Computed values

We ran r²SCAN on KNa2CuAgAuAs2 (P-1) and found that its crystal density is 5.52 g/cm3, its formation energy with respect to competing phases is -7 meV/atom and its cohesive energy per atom is 2.83 eV per atom.

We ran r²SCAN on RhPd5 (P-3m1) and found that its crystal density is 11.83 g/cm3, its formation energy with respect to competing phases is 24 meV/atom, its cohesive energy per atom is 4.29 eV per atom and its total density of states (TDOS) at EF is 1.15 per eV per atom.

When YbAgInGa (Pnma) (no spin) is calculated with r²SCAN, the crystal density is 9.02 g/cm3, the cohesive energy per atom is 2.98 eV per atom and the total density of states (TDOS) at EF is 0.662 per eV per atom.

We ran r²SCAN on ZnGa2SiN4 (Pmn21) and found that its crystal density is 5.53 g/cm3, its formation energy with respect to competing phases is 1 meV/atom and its cohesive energy per atom is 4.66 eV per atom.

When Ba7MgIr8F48 (P-1) is calculated with r²SCAN, the crystal density is 6.30 g/cm3, the formation energy with respect to competing phases is 38 meV/atom and the cohesive energy per atom is 4.46 eV per atom.

When LiAlSnF8 (P-1) is calculated with r²SCAN, the crystal density is 3.20 g/cm3, the formation energy with respect to competing phases is 62 meV/atom and the cohesive energy per atom is 4.57 eV per atom.

We ran r²SCAN on Ir (C2/m) and found that its crystal density is 21.84 g/cm3, its formation energy with respect to competing phases is 77 meV/atom, its cohesive energy per atom is 7.05 eV per atom and its total density of states (TDOS) at EF is 0.90 per eV per atom. In experiments on Ir (fcc, Fm-3m), the density is 22.42 g/cm³ (293 K) and the cohesive energy is 6.94 eV per atom.

We ran r²SCAN on Ca2Th2Ge3 (I213) and found that its crystal density is 6.63 g/cm3, its formation energy with respect to competing phases is 83 meV/atom, its cohesive energy per atom is 4.70 eV per atom and its total density of states (TDOS) at EF is 0.02 per eV per atom.

When Mg7Nb18O36 (Pm) is calculated with r²SCAN, the crystal density is 5.65 g/cm3, the formation energy with respect to competing phases is 77 meV/atom and the cohesive energy per atom is 6.45 eV per atom.

We ran r²SCAN+D4 on Cd(NH3)F2 (Cm) and found that its crystal density is 3.97 g/cm3.

We ran r²SCAN+rVV10 on VMn5Sn10Sb2 (F222) and found that its crystal density is 7.85 g/cm3, its formation energy with respect to competing phases is 81 meV/atom, its cohesive energy per atom is 3.50 eV per atom and its total density of states (TDOS) at EF is 0.57 per eV per atom.

When Pb3NdAlTi3O12 (R3c) is calculated with r²SCAN, the crystal density is 7.92 g/cm3 and the formation energy with respect to competing phases is 43 meV/atom.

We ran r²SCAN on Mo2ZnSi2 (P4/mbm) and found that its crystal density is 7.47 g/cm3, its formation energy with respect to competing phases is 111 meV/atom, its cohesive energy per atom is 4.64 eV per atom and its total density of states (TDOS) at EF is 0.15 per eV per atom.

We ran r²SCAN on LiCuP2O6 (C2/c) and found that its crystal density is 3.46 g/cm3, its formation energy with respect to competing phases is 67 meV/atom and its cohesive energy per atom is 4.99 eV per atom.

We ran r²SCAN on Hf9N10H2 (P-1) and found that its crystal density is 12.55 g/cm3, its formation energy with respect to competing phases is 126 meV/atom, its cohesive energy per atom is 6.85 eV per atom and its total density of states (TDOS) at EF is 0.24 per eV per atom.

When Sc2BrF5 (P4/mmm) is calculated with r²SCAN, the crystal density is 2.91 g/cm3 and the cohesive energy per atom is 5.57 eV per atom.